First-principles data

crystal	space group	system	theory	remark	lowest stable charge [e]
monoclinic HfO2	P21/c, No. 14	Si dopant on a Hf site (Si(Hf))	HSE06 hybrid DFT	some electrons of Si_Hf(-2) may be the host's own; shallow levels aren't counted	-2